Crystal & Symmetry & Theory & C11 [GPa] & C12 [GPa] & C13 [GPa] & C22 [GPa] & C23 [GPa] & C33 [GPa] \\
\hline
BeTe2Zn & Pmc2_1 & r2SCAN+rVV10 & 100 & 37.3 & 25.0 & 104 & 26.3 & 123 \\